Simulation summary

At the r2SCAN+rVV10//rev-vdW-DF2 level, the reaction Cu(hfac)(cod)* → Cu(CF3C(O)CC(CF3)O)(cod)* + H* on Al-terminated θ-CuAl2(001) precovered with 3.8 C2H5 per nm² (1.83 nm² cell, cod: 1,5-cyclooctadiene, hfac: hexafluoroacetylacetonate) (remark: the same calculation in rev-vdW-DF2 missed its lab check on clean surfaces' barriers; the layer rearranges into a higher form than its reference, and a lower one may exist; an adsorbed state may be short-lived; it may split as it lands; the surface itself rearranges) shows an activation energy from the adsorbed reactant of 2.43 eV.

According to optB88-vdW//rev-vdW-DF2, the reaction Ru(acac)3* → Ru(acac)2* + acac* on Ru(10-15) precovered with 4.1 CH3 per nm² (1.69 nm² cell, acac: acetylacetonate) (remark: the same calculation in rev-vdW-DF2 missed its lab check on clean surfaces' barriers) has an activation energy from the adsorbed reactant of 0.27 eV and a TS energy shift, covered minus clean surface, gas-referenced of 1.81 eV.

According to RPBE//rev-vdW-DF2, the reaction Rh(acac)3* → Rh(acac)2* + acac* on Rh(111) precovered with 3.2 C2H5 per nm² (1.57 nm² cell, acac: acetylacetonate) (remark: DFT didn't follow the whole path; the reactant is unbound in this method, so this means little) has an activation energy from the adsorbed reactant of 1.55 eV.

According to rev-vdW-DF2, the reaction Ir(CH2CHCHCH2)(Cp)* → Ir(CH2CHCHCH2)* + (Cp)* on Ir(111) precovered with 7.4 O per nm² (1.61 nm² cell) (remark: this method missed its lab check on clean surfaces' barriers; DFT didn't follow the whole path) has an activation energy from the adsorbed reactant of 1.23 eV.

According to r2SCAN+rVV10//rev-vdW-DF2, the reaction Ru(tmm)(CO)3* → Ru(CO)3* + tmm* on Al-terminated RuAl(100) precovered with 14.9 Al per nm² (1.61 nm² cell, tmm: trimethylenemethane) (remark: the same calculation in rev-vdW-DF2 missed its lab check on clean surfaces' barriers; the surface itself rearranges; an adsorbed state may be short-lived; the barrier may be far too high, as the path may not begin at the reactant's lowest pose; the layer is metastable; the path may rise further; only an estimate, as no saddle converged) has an activation energy from the adsorbed reactant of 1.15 eV.

According to optB88-vdW//rev-vdW-DF2, the reaction SiH4* → SiH3* + H* on Ni/Si-terminated NiSi(111) precovered with 1.7 CH2CHCH2 per nm² (1.16 nm² cell) (remark: the same calculation in rev-vdW-DF2 missed its lab check on clean surfaces' barriers; it may split as it lands) has an activation energy from the adsorbed reactant of 0.16 eV.